Simulation summary

[r2SCAN+U] Cu3Fe2(SeO3)6 (P21/c): nearest neighbours (Se–O) = 1.68 Å, nearest neighbours (Cu–O) = 1.93 Å, nearest neighbours (Fe–O) = 1.96 Å
[r2SCAN+rVV10] monoclinic PbCs₄O₄ (P2₁/c): hole mass (at 6° from [10−1]) = 17 m_e, hole mass (along b) = 18 m_e, hole mass (at 7° from [101]) = 21 m_e